Simulation summary

| formula | symmetry | functional | result |
|---|---|---|---|
| triclinic Li3 O6 Ti1 V2 | P-1 | r²SCAN+SOC | vanadium orbital moment m_orb for the [−0.23 −0.27 1] spin direction -0.027 μ_B; vanadium orbital moment m_orb for the [1 −0.65 −0.05] spin direction -0.026 μ_B |
| orthorhombic Fe1 Pt2 | Immm | r²SCAN+SOC | Fe orbital magnetic moment (spin quantization axis along c) 0.096 μ_B; Pt orbital magnetic moment (spin quantization axis along c) 0.069 μ_B; m_orb(Fe) for M ∥ b 0.066 μ_B; m_orb(Pt) for M ∥ b 0.056 μ_B |
| orthorhombic B4 Mn2 W1 | Immm | r²SCAN+SOC | m_orb(W) for M ∥ b 0.008 μ_B |
| TiCoCuIn | F-43m | r²SCAN+SOC | Ti orbital moment for magnetization along [1 −1 1] -0.014 μ_B |
| CoNi2Zn4 | I4/mmm | r²SCAN+SOC | Co orbital moment for magnetization along [110] 0.053 μ_B |
| tetragonal Fe1 Ni1 Te2 | P-4m2 | r²SCAN+SOC | Fe orbital moment for magnetization along [110] 0.110 μ_B |
| LaFeGe | P4/nmm | r²SCAN+SOC | Fe orbital magnetic moment (spin quantization axis along c) 0.073 μ_B |
| tetragonal Al2 Co1 Mn2 Ni2 Pt1 | P-4m2 | r²SCAN+SOC | Mn orbital magnetic moment (spin quantization axis along c) 0.019 μ_B; Pt orbital magnetic moment (spin quantization axis along c) 0.049 μ_B; Al orbital magnetic moment (spin quantization axis along c) -0.003 μ_B; orbital magnetic moment of manganese with spins along the a axis 0.018 μ_B |
| TiMn4Al3 | P4/mmm | r²SCAN+SOC | Ti orbital magnetic moment (spin quantization axis along c) -0.014 μ_B; orbital magnetic moment of titanium with spins along the a axis -0.013 μ_B |
| orthorhombic Cr2 Nb1 P1 | Cmcm | r²SCAN+SOC | Cr orbital magnetic moment (spin quantization axis along c) -0.006 μ_B; m_orb(Cr) for M ∥ b -0.013 μ_B |
| tetragonal Al3 Fe4 Nb1 | P4/mmm | r²SCAN+SOC | Fe orbital magnetic moment (spin quantization axis along c) 0.054 μ_B; orbital magnetic moment of iron with spins along the a axis 0.052 μ_B |
| V2CrGa | Ama2 | r²SCAN+SOC | chromium orbital moment m_orb for the [1 −0.10 0] spin direction -0.011 μ_B; chromium orbital moment m_orb for the [0.20 1 0] spin direction -0.012 μ_B |
| monoclinic C1 Fe2 Ge2 Sr2 | C2/m | r²SCAN+SOC | iron orbital moment m_orb for the [1 0 0.96] spin direction 0.054 μ_B; germanium orbital moment m_orb for the [1 0 0.96] spin direction 0.000 μ_B; m_orb(Fe) for M ∥ b 0.034 μ_B; m_orb(Ge) for M ∥ b 0.004 μ_B |
| tetragonal Mg2 Mn1 Rh9 | P4/mmm | r²SCAN+SOC | Mn orbital magnetic moment (spin quantization axis along c) 0.021 μ_B; orbital magnetic moment of manganese with spins along the a axis 0.021 μ_B |
| orthorhombic As1 Fe2 N1 Sr1 | Cmcm | r²SCAN+SOC | m_orb(Fe) for M ∥ b 0.078 μ_B; orbital magnetic moment of iron with spins along the a axis 0.042 μ_B |
| MgMn2AlGe2 | P4mm | r²SCAN+SOC | Mn orbital magnetic moment (spin quantization axis along c) 0.014 μ_B; orbital magnetic moment of manganese with spins along the a axis 0.019 μ_B |
| tetragonal Fe1 La1 P1 | P4/nmm | r²SCAN+SOC | Fe orbital magnetic moment (spin quantization axis along c) 0.027 μ_B; orbital magnetic moment of iron with spins along the a axis 0.024 μ_B |
| BaCrTeO6 | C2 | r²SCAN+SOC | chromium orbital moment m_orb for the [0.36 0.07 1] spin direction -0.031 μ_B; chromium orbital moment m_orb for the [−0.06 1 −0.14] spin direction -0.029 μ_B |
| Ta6CrFe5 | Cmmm | r²SCAN+SOC | Cr orbital magnetic moment (spin quantization axis along c) -0.028 μ_B; m_orb(Cr) for M ∥ b -0.022 μ_B |
| tetragonal Co1 Fe1 Pt1 Rh1 | I-4m2 | r²SCAN+SOC | orbital magnetic moment of rhodium with spins along the a axis 0.046 μ_B; orbital magnetic moment of platinum with spins along the a axis 0.105 μ_B |
| Nb3Fe7CoAl | P3m1 | r²SCAN+SOC | Al orbital magnetic moment (spin quantization axis along c) -0.003 μ_B; orbital magnetic moment of aluminum with spins along the a axis -0.004 μ_B |
| cubic Mg6 Mn1 S8 | Fm-3m | r²SCAN+SOC | Mn orbital magnetic moment (spin quantization axis along c) 0.002 μ_B; orbital magnetic moment of manganese with spins along the a axis 0.002 μ_B |
| orthorhombic LaFeO3 | - | r²SCAN+SOC | Fe orbital magnetic moment (spin quantization axis along c) 0.018 μ_B; m_orb(Fe) for M ∥ b 0.018 μ_B |
| TiNiRhSn | I-4m2 | r²SCAN+SOC | Rh orbital magnetic moment (spin quantization axis along c) 0.017 μ_B; Sn orbital magnetic moment (spin quantization axis along c) 0.003 μ_B; orbital magnetic moment of rhodium with spins along the a axis 0.009 μ_B; orbital magnetic moment of tin with spins along the a axis -0.001 μ_B |